Simulation summary

zinc oxide, Os at the Zn position, charge +3, spin 1/2, about Cs symmetry, nucleus: O with 3 Zn at 1.97 to 2.00 Å and 1 Os at 2.07 Å, 2.07 Å from the atom with the most spin / PBEsol on HSE06 geometries / isotropic ¹⁷O hyperfine coupling a 1.63 MHz / axial ¹⁷O hyperfine coupling b (A∥ = a + 2b) -2.27 MHz / quadrupole coupling eQVzz/h of ¹⁷O -1.91 MHz / net spin on the atom (in its Voronoi cell) 0.017 electrons
cubic silicon carbide (space group F-43m, No. 216), C recoil, struck atom bonded to 4 Si, 35.7 eV transferred, single event, 184 atoms per cell, 0 K, initial momentum along [-0.2 -1 -0.57], 29° off the direction to a bonded atom, Si lying 1.6 Å downrange at a lateral offset of 0.9 Å / r²SCAN (remark: not checked against measurements) / potential energy over the perfect crystal's (at the trajectory's highest frame) 27.48 eV
bare Ge(001)-2×1, band of the symmetric C-H stretch of CH3 bonded to Si (one mode per cell) at the reacting site after the step SiH3CH3(g) → SiH2CH3* + H* (at the two atoms of one dimer (bare Ge and bare Ge)), computational cell 2.6 nm² in area / r2SCAN+rVV10 (remark: not checked against measurements; the product may have lower forms) / infrared intensity (per cell, field normal to the surface) 0.0 km/mol
hydroxylated (-111) surface of monoclinic HfO<sub>2</sub> with 2.3 terminal and 2.3 bridging OH groups per nm², O atom (bonded to C and Hf; one of 2 alike) of intact adsorbed Hf(OtBu)4, adsorption density 0.57 nm⁻² / r2SCAN ΔSCF on r2SCAN+rVV10 geometries (remark: its lab check passed, but had no case like this) / core-level O 1s binding energy (from the vacuum level of the adsorbate-free surface, calibrated to one measured line) 535.48 eV / core-level O 1s binding-energy shift (relative to the substrate's own line) 0.28 eV / initial-state part of the O 1s shift (relative to the substrate's own line) -0.34 eV / final-state (screening) part of the O 1s shift (relative to the substrate's own line) 0.62 eV
single Sb adatom at a close-packed step of Au(100) / transition-state theory on RPBE with r2SCAN+rVV10's prefactor (remark: the same calculation in r2SCAN+rVV10 missed its lab check on barriers) / rate per path of descending the step by a hop (25 °C) 1.7e-05 s⁻¹ / rate per path of descending the step by a hop (100 °C) 0.046 s⁻¹ / rate per path of descending the step by a hop (250 °C) 390 s⁻¹ / rate per path of descending the step by a hop (400 °C) 58000 s⁻¹
the reaction AlH2(acac)* → AlH(acac)* + H* on Al-terminated Ni2Al3(10-11), acac: acetylacetonate / RPBE//rev-vdW-DF2 (remark: this method puts whole depositions too far uphill; a bond is so stretched that an adsorbate may be little more than its pieces) / reaction energy (each species adsorbed separately) -0.04 eV
aluminum nitride, complex formed by O at the N position and an Al vacancy, charge 0, Cs symmetry, atom: the defect's O, with 3 Al as neighbours / r²SCAN (remark: the ground state's spin is unsure) / single-atom (Einstein) wavenumber (stiffest axis, with all other atoms held) 617 cm-1 / single-atom (Einstein) wavenumber (middle axis, with all other atoms held) 593 cm-1 / single-atom (Einstein) wavenumber (softest axis, with all other atoms held) 374 cm-1
reaction Rh(acac)(cod)* → Rh(cyclo[CH2CH2CHCHCH2CHCHCH])(acac)* + H* on Rh(111) precovered with 15.9 Zn per nm², 1.57 nm² cell, acac: acetylacetonate, cod: 1,5-cyclooctadiene / rev-vdW-DF2 / C-H distance in the transition state (breaking bond) 1.61 Å / magnitude of the transition state's imaginary frequency (rigid slab) 526 cm-1 / net Bader charge on the adsorbate in the transition state -0.69 e / zero-point correction to the forward barrier -0.26 eV
scandium-containing Σ = 7 (321)[-111] symmetrical tilt boundary in body-centred cubic Mo, Mo-site substitution, solute areal density 2.69 nm⁻² / LAK + Landauer transport (remark: the same calculation in r2SCAN missed its lab check on pure metals' clean boundaries; the solute changed the boundary's structure; may not be converged) / specific resistance added to the clean boundary's 0.176 fΩ m² / specific resistance 0.977 fΩ m² / mean electron reflection probability 52.8 % / Landauer conductance per area 0.5403 ×10¹⁵ S/m²
gas-phase abstraction Ni(tmeda)Cl<sub>2</sub> + F → Ni(CH<sub>3</sub>N(CH<sub>2</sub>)CH<sub>2</sub>CH<sub>2</sub>N(CH<sub>3</sub>)CH<sub>3</sub>)Cl<sub>2</sub> + HF, tmeda: tetramethylethylenediamine / ωB97M-V//ωB97X-D3(BJ) (remark: this method missed its lab check on activation energies; spin-contaminated; part of the path wasn't followed, so the barrier may be higher) / activation enthalpy at 298 K (from separated reactants, doublet path) -53.1 kJ/mol
V_Al near the interface of coherently strained Al<sub>0.5</sub>Ga<sub>0.5</sub>N on GaN(0001), 4.1 Å into Al<sub>0.5</sub>Ga<sub>0.5</sub>N from interface 1, Ga-face (0001) GaN against Al<sub>0.5</sub>Ga<sub>0.5</sub>N, site bonded to 4 N / HSE (remark: one site in one model; this method missed its lab check; includes rebonding) / vertical level above valence band of GaN (charge -2 to -3) 2.90 eV / relaxation energy after the vertical transition (charge -2 to -3) 0.82 eV / vertical level above valence band of GaN (charge -3 to -2) 1.50 eV / relaxation energy after the vertical transition (charge -3 to -2) 0.58 eV / mass-weighted displacement ΔQ between the charge states (-2/-3) 2.2 amu^½ Å
the aqueous cleavage of the Si-O bond of SiF3-OZr(OH)3 (a cluster model of a silicate of Zr) by F⁻, 3 further explicit waters, etchant at 1 mol/L, associative path / LC-ωPBE-D3(BJ)/SMD//B3LYP-D4 (remark: this method missed its lab check; the metal has fewer neighbors than in many solids, so may react far more easily than its film; the metal may hold too few waters; forms with a further bridge, which can be much lower, were left out) / Gibbs energy barrier at 25 °C (largest rise from the reactants or any minimum reached first) 44.3 kJ/mol / log10 of the Eyring rate per bond in s⁻¹ (25 °C, 1 mol/L of etchant) 5.0
(0001) surface of β-Si<sub>3</sub>N<sub>4</sub> terminated by NH<sub>2</sub> (6.0 nm⁻²) and NH (6.0 nm⁻²), etch step (*N)2(*NH)Sn(NH2) + HF(g) + H2O(g) → (*N)2(*NH)SnF + H2O(g) + NH3(g) (HF replacing NH2, with H2O as the proton's relay; Sn in place of the reacting Si atom), simulation box with 1.50 nm² in-plane area / r2SCAN+rVV10 (remark: not checked against measurements; a proton is already shared or passed in the adsorbed state) / co-adsorption energy of both molecules before reaction (negative if bound) -1.54 eV
amorphous oxide of Ga and Zn in the atomic ratio 1:2, O atom (bonded to 1 Ga and 3 Zn; 2.73 Å from the defect) at interstitial H (charge +1; as a hydroxyl; nearest metals Zn at 2.3 Å, Zn at 2.4 Å, Ga at 2.5 Å, Zn at 2.8 Å and Zn at 3.0 Å) / LAK on r2SCAN geometries (remark: such values missed their lab check; a learned potential made the glass) / quadrupole coupling C_Q of ¹⁷O -3.01 MHz
atomic Si adsorbed on Ni-terminated δ-Ni2Si(100) (axes b < a < c) precovered with 3.8 SiCl per nm², 1.05 nm² cell / RPBE//rev-vdW-DF2 (remark: the same calculation in rev-vdW-DF2 missed its lab check on clean surfaces; the surface itself rearranges) / change in adsorption energy from the clean surface (positive if weaker) 0.03 eV
BN (space group F-43m), Ir on B's site / r2SCAN with HSE06 band edges (remark: spin-orbit coupling matters here, and is left out; less sure for a partly filled d or f shell; the host's gap may be too narrow) / transition level above valence band (+1/0) 2.98 eV / transition level below conduction band (+1/0) 2.81 eV / transition level above valence band (0/-1) 3.88 eV / transition level below conduction band (0/-1) 1.91 eV